wurtzite BP in P63mc, holes by r²SCAN + spin-orbit coupling → maximum PF/τ at 300 K 5.4 ×10¹⁰ W/(m K² s), maximum PF/τ at 600 K 15 ×10¹⁰ W/(m K² s), maximum PF/τ at 900 K 29 ×10¹⁰ W/(m K² s)